GaAl5P6 (space group Pmm2) by GFN1-xTB (tight binding) → cell volume per atom 21.6 A^3/atom
K2Cd2OSe2 (space group C2/m) by MACE-MPA-0 (machine-learned potential) → cell volume per atom 26.7 A^3/atom